{"formula": "Ge(111) with a single hydrogen atom chemisorbed on each first-layer germanium atom", "case": "etch step (*Ge)GeH2F + HF(g) → *GeH + GeH2F2(g) (HF breaking the last Ge-Ge back bond), 1.25 nm² cell", "xc": "r2SCAN+rVV10", "remark": "its k-points omit Γ, so the gap may be too wide", "slab LUMO energy vs. vacuum after reaction, with any gas-phase product removed [eV]": -3.20}
{"formula": "H-terminated Si(100)-(2×1) with one H per dimer atom", "case": "reaction Si-H* + SiH2Me2 → Si-SiHMe2* + H2 (ligand exchange on a hydrogen-ended surface), 1.18 nm² cell", "xc": "r2SCAN+rVV10", "remark": "its k-points omit Γ, so the gap may be too wide", "energy of the slab's lowest unoccupied state relative to the vacuum level after reaction and removal of any gas-phase product [eV]": -3.27}